Computed values

FeCo3B4 (210) surface (Pm) by r²SCAN → surface energy 2.22 J/m²
Sc5C2O3 (C2/m) by r²SCAN → surface energy of the lowest termination of the easiest face 1.30 J/m², work function of the lowest termination of the easiest face 2.19 eV
NaCoSi (P4/nmm) by r²SCAN → density 3.58 g/cm³, cohesive energy 3.65 eV/atom, states at Fermi level 0.233 per eV per atom
ZrFeCo (Imma) by r²SCAN → shear modulus 68 GPa, Young's modulus 176 GPa
Pt8Ag14F (P2/m) by r²SCAN → bulk modulus 141 GPa
Dy3Ni13B2 (P6/mmm) by r²SCAN → bulk modulus 172 GPa
MgRh2Ge2 (10-11) surface (P-3m1) by r²SCAN → surface energy 1.05 J/m²
AgIn2AsSe2 (I-4m2) by r2SCAN+rVV10 → net moment 0.00 μB per atom